DFT results

Crystal & Space group & System & Theory & Density of states within about 0.4 eV of the Fermi energy [states/eV per atom] \\
\hline
RhCo2Fe9 & P4/mmm & - & DFT-PBEsol & 1.671 \\
ordered Hf$_{0.5}$Zr$_{0.5}$Zn$_6$In & I4/mmm & constrained to the HfZrPd$_{12}$In$_2$ lattice & DFT-PBEsol & 0.434 \\